Calculated properties

With r2SCAN+rVV10, we obtain for tetragonal Ba2Au4InBi3 (P-4m2) a ΔH_f of -0.57 eV atom⁻¹.

With r2SCAN meta-GGA, we obtain for tetragonal BaAu3Sn4 (P4/mmm) a ΔH_f of -0.40 eV atom⁻¹.